Calculated properties

| Crystal | Space group | System | Functional | Average Li–O bond length over 3 bonds to the defect Li [Å] | Average Mg–O bond length over 4 bonds to the defect Mg [Å] |
|---|---|---|---|---|---|
| wurtzite ZnO | P63mc | Mg on Zn's site next to interstitial Li, charge +1, Cs symmetry | RPBE at r²SCAN's lattice | 1.949 | 1.962 |